Simulation summary

Formula	Symmetry	Case	Method	Remark	Result
EuFeGe3	I4mm	-	r2SCAN meta-GGA	-	near-Fermi-level density of states (DOS, window half-width ≈ 0.2 eV) 0.910 states/eV per atom; spin polarization near the Fermi level 15.27 %; Voigt–Reuss–Hill shear modulus 38.44 GPa; Hill Young's modulus EH 98.33 GPa; C11 122.2 GPa; C12 47.27 GPa
Au2SnSb	R-3m	+1.5% biaxial strain in the (11-20) plane, other dimensions held	PET-OMat-S (machine-learned potential)	-	elastic strain energy 4.689 meV/atom; half-trace of the in-plane stress tensor (compression negative) 2.014 GPa
BIn3N7Sc3	R3m	-	DFT (PBEsol)	-	calculated smallest direct gap 0.632 eV
Mg3S2Se4Zn3	Cm	-	vdW-DF2	doubtful	mh* (harmonic average over directions) 0.393 m₀